At the PET-OMat-S (machine-learned potential) level, ZrTiAg [#107] shows a shear modulus (VRH average) of 38.35 GPa, a Hill Young's modulus E_H of 101.9 GPa, a second-order elastic constant C11 of 160.4 GPa, a second-order elastic constant C12 of 41.57 GPa, a second-order elastic constant C13 of 90.47 GPa and a second-order elastic constant C33 of 131.6 GPa.
According to vdW-DF3-opt2, a (11-20)-oriented slab of Zr3C (thickness t ≈ 8 Å) has an electronic density of states near the Fermi level (within about 0.2 eV) of 1.034 states/eV per atom.
At the MACE-MPA-0 (machine-learned potential) level, Na4NpO5 [#87] shows a shear modulus (VRH average) of 28.14 GPa, a Hill Young's modulus E_H of 70.24 GPa, a second-order elastic constant C11 of 53.53 GPa, a second-order elastic constant C12 of 27.50 GPa, a second-order elastic constant C13 of 39.14 GPa and a second-order elastic constant C33 of 153.9 GPa.
According to r2SCAN+D3(BJ)-ATM, Ba2RuN2 [I4/mmm] has a calculated energy gap between occupied and unoccupied states of 0.041 eV.
According to DFT (PBEsol), Ga-site Pb in Mg2Rh5GaB2 [#127] (site fraction 1/4) has a substitution energy E_sub of 2.18 eV.
At the AM05 level, Al-site Mg (site 2 of 4) in InAl4PAs4 [#44] (site fraction 1/20) (remark: doubtful: it includes the strain energy of another functional's geometry) shows a substitution energy E_sub of 0.88 eV.
According to DFT-LDA, Ba-site K in BaCuAs [#198] (site fraction 1/16) (remark: doubtful: it includes the strain energy of another functional's geometry) has a substitution energy E_sub of 1.52 eV.
At the optB86b-vdW level, the (100) surface of SiGe [C2] (12.3 Å film, hydrogen-capped) shows an E_vac − E_CBM of 3.71 eV.
At the HSE06 hybrid DFT level, Nb substituting for Sn in MgGa2SnN4 [I-42m] (1 in 4) shows a calculated maximum gap around the Fermi energy of 2.475 eV and a calculated energy gap between occupied and unoccupied states of 0.000 eV.
At the PET-MAD-S 1.6 (machine-learned potential) level, Hf2Zr3Rh3 [#71] shows a volume per atom of 18.7 Å³/atom.
According to HSE12s, WP2 [#36] has an electronic density of states near the Fermi level (within about 0.4 eV) of 0.129 states/eV per atom.
According to DFT (PBEsol), RuRh3Co5 [#42] has an electronic density of states near the Fermi level (within about 0.4 eV) of 1.496 states/eV per atom, a DOS spin polarization near E_F of -10.67 %, a largest atomic spin magnetic moment of 1.472 Bohr magnetons and a ΔE_mix vs. I4/mmm Rh4Co5 and I4/mmm Ru4Co5 of 8.299 meV per atom.
At the DFT (PBEsol) level, neutral Ag on the Pd site (site 2 of 4) in Pd9AgZn2 [#123] (48-atom supercell, elemental reference states) shows a formation energy E_f of 0.24 eV.
According to HSE06 hybrid DFT, the (0001) Ca4Au2Ge surface [#166] (16.5 Å thick) has an electron work function of 2.64 eV.
According to r2SCAN meta-GGA, the (11-20) MgAu2ZnAl surface [#156] (6.7 Å thick) has a mean NN distance of 2.572 Å, a vertical distance between the film's topmost and bottommost nuclei of 4.732 Å and a shortest interatomic distance d_min of 2.515 Å.
At the DFT (PBEsol) level, the (11-20) surface of CoCu5Al [R3m] (6.4 Å film) shows an electron work function of 4.45 eV.